Computed values

When rhombohedral V12Cr (R-3m) is calculated with r²SCAN, the shear modulus is 53.7 GPa, the Young's modulus (Y) is 145 GPa, the negative ratio of transverse to axial strain is 0.35, the mass density is 6.20 g/cm^3, the B is 158 GPa and the A^U is 0.19.

We ran r2SCAN+rVV10 on triclinic C11H12ClO4P (P-1) and found that its shear modulus is 5.1 GPa, its Young's modulus (Y) is 13.6 GPa, its negative ratio of transverse to axial strain is 0.33, its mass density is 1.61 g/cm^3, its B is 12.7 GPa and its A^U is 4.2.

When tetragonal V2Mo3Ru (I4_1/amd) is calculated with r²SCAN, the shear modulus is 115 GPa, the Young's modulus (Y) is 300 GPa, the negative ratio of transverse to axial strain is 0.31, the mass density is 9.39 g/cm^3, the B is 259 GPa and the A^U is 0.26.

We ran r2SCAN+rVV10 on triclinic C8H18N2O4 (P-1) and found that its shear modulus is 8.4 GPa, its Young's modulus (Y) is 21.6 GPa, its negative ratio of transverse to axial strain is 0.29, its mass density is 1.40 g/cm^3, its B is 16.8 GPa and its A^U is 0.73.

We ran r²SCAN on tetragonal HoTi2Ga4 (I4/mmm) and found that its shear modulus is 63.1 GPa, its Young's modulus (Y) is 157 GPa, its negative ratio of transverse to axial strain is 0.25, its mass density is 7.30 g/cm^3, its B is 103 GPa and its A^U is 0.41.

When ScZrAu6 (Pmm2) is calculated with r²SCAN, the shear modulus is 45.9 GPa, the Young's modulus (Y) is 125 GPa, the negative ratio of transverse to axial strain is 0.36, the mass density is 15.1 g/cm^3, the B is 146 GPa and the A^U is 0.43.

When tetragonal V4Ru5Cu (P4/mmm) is calculated with r²SCAN, the shear modulus is 110 GPa, the Young's modulus (Y) is 288 GPa, the negative ratio of transverse to axial strain is 0.31, the mass density is 9.70 g/cm^3, the B is 253 GPa and the A^U is 0.07.

When monoclinic KBi(NO3)Cl3 (P2_1/c) is calculated with r²SCAN, the shear modulus is 8.7 GPa, the Young's modulus (Y) is 22.8 GPa, the negative ratio of transverse to axial strain is 0.31, the mass density is 3.72 g/cm^3, the B is 19.4 GPa and the A^U is 0.63.

When CdCl2-type CoCl2 is calculated with r2SCAN+U+rVV10, the shear modulus is 14.9 GPa, the Young's modulus (Y) is 37.9 GPa, the negative ratio of transverse to axial strain is 0.28, the mass density is 3.44 g/cm^3, the B is 23.4 GPa and the A^U is 3.4. As measured, it has a density of 3.367 g/cm³ (C19) and a bulk modulus of 22.9 GPa.

When trigonal MgIrF6 (P312) is calculated with r²SCAN, the shear modulus is 35.2 GPa, the Young's modulus (Y) is 90.6 GPa, the negative ratio of transverse to axial strain is 0.29, the mass density is 5.80 g/cm^3, the B is 70.0 GPa and the A^U is 0.53.

We ran r²SCAN on tetragonal MgPt7Bi2P2 (I4/mmm) and found that its shear modulus is 52.2 GPa, its Young's modulus (Y) is 140 GPa, its negative ratio of transverse to axial strain is 0.34, its mass density is 13.7 g/cm^3, its B is 145 GPa and its A^U is 0.69.

When orthorhombic Ni2GaSi3 (C222_1) is calculated with r²SCAN, the shear modulus is 101 GPa, the Young's modulus (Y) is 251 GPa, the negative ratio of transverse to axial strain is 0.25, the mass density is 5.78 g/cm^3, the B is 164 GPa and the A^U is 0.02.

We ran r²SCAN on orthorhombic Y3As2Se (Immm) and found that its shear modulus is 56.3 GPa, its Young's modulus (Y) is 138 GPa, its negative ratio of transverse to axial strain is 0.22, its mass density is 5.62 g/cm^3, its B is 82.6 GPa and its A^U is 0.62.

When Y3ZnC (Pnma) is calculated with r²SCAN, the shear modulus is 42.0 GPa, the Young's modulus (Y) is 106 GPa, the negative ratio of transverse to axial strain is 0.27, the mass density is 5.03 g/cm^3, the B is 75.9 GPa and the A^U is 0.22.

When Zr3Au2Al (Fd-3m) is calculated with r²SCAN, the shear modulus is 45.3 GPa, the Young's modulus (Y) is 122 GPa, the negative ratio of transverse to axial strain is 0.35, the mass density is 9.77 g/cm^3, the B is 132 GPa and the A^U is 0.41.

When rhombohedral Ni2AuSn4 (R-3m) is calculated with r²SCAN, the shear modulus is 42.9 GPa, the Young's modulus (Y) is 113 GPa, the negative ratio of transverse to axial strain is 0.31, the mass density is 9.51 g/cm^3, the B is 101 GPa and the A^U is 0.37.

We ran r²SCAN on monoclinic Sc4Co2In5 (P2/m) and found that its shear modulus is 45.8 GPa, its Young's modulus (Y) is 114 GPa, its negative ratio of transverse to axial strain is 0.25, its mass density is 6.45 g/cm^3, its B is 76.0 GPa and its A^U is 0.32.

We ran r²SCAN on orthorhombic Pb2O3 (Pnma) and found that its shear modulus is 46.9 GPa, its Young's modulus (Y) is 125 GPa, its negative ratio of transverse to axial strain is 0.33, its mass density is 10.2 g/cm^3, its B is 126 GPa and its A^U is 0.14. Experiment gives Pb2O3 (monoclinic, P21/c) a density of 10.05 g/cm³.

When orthorhombic KAsO3 (P2_12_12_1) is calculated with r²SCAN, the shear modulus is 12.5 GPa, the Young's modulus (Y) is 31.9 GPa, the negative ratio of transverse to axial strain is 0.27, the mass density is 3.06 g/cm^3, the B is 22.2 GPa and the A^U is 1.1.

We ran r²SCAN on tetragonal TiTaIn2 (P4/mmm) and found that its shear modulus is 61.0 GPa, its Young's modulus (Y) is 156 GPa, its negative ratio of transverse to axial strain is 0.28, its mass density is 9.91 g/cm^3, its B is 117 GPa and its A^U is 1.3.

We ran r²SCAN on orthorhombic Ti2NbIr (Ama2) and found that its shear modulus is 73.1 GPa, its Young's modulus (Y) is 195 GPa, its negative ratio of transverse to axial strain is 0.34, its mass density is 9.84 g/cm^3, its B is 197 GPa and its A^U is 0.42.

We ran r²SCAN on TiMo2NiP4 (P-3m1) and found that its shear modulus is 114 GPa, its Young's modulus (Y) is 284 GPa, its negative ratio of transverse to axial strain is 0.25, its mass density is 6.21 g/cm^3, its B is 187 GPa and its A^U is 0.54.

When rhombohedral CaMg3(CO3)4 (R32) is calculated with r²SCAN, the shear modulus is 47.2 GPa, the Young's modulus (Y) is 124 GPa, the negative ratio of transverse to axial strain is 0.31, the mass density is 2.89 g/cm^3, the B is 104 GPa and the A^U is 1.7. When it is measured, the density is 2.88 g/cm³ (huntite, 299 K, X-ray).

We ran r2SCAN+U on rhombohedral CaMnIn4O8 (R3m) and found that its shear modulus is 41.5 GPa, its Young's modulus (Y) is 113 GPa, its negative ratio of transverse to axial strain is 0.37, its mass density is 5.90 g/cm^3, its B is 142 GPa and its A^U is 1.1.